hybrid DFT (HSE06) predicts that Rb3Na6Sb2AsO12 (I222) (remark: doubtful: it includes the strain energy of another functional's geometry) has an excess enthalpy over a mechanical mixture of I-42m RbNa2SbO4 and I-42m RbNa2AsO4 of 3.252 meV/atom.